Computed values

| Formula | Symmetry | Functional | Average distance from the Tl site to its 6 nearest neighbors [Å] |
|---|---|---|---|
| Cd1 Cs1 P2 Tl1 | C2/m, #12 | r²SCAN | 3.064 |
| Cl4 K2 Rb1 Tl1 | P2/m, #10 | HSE06 | 3.268 |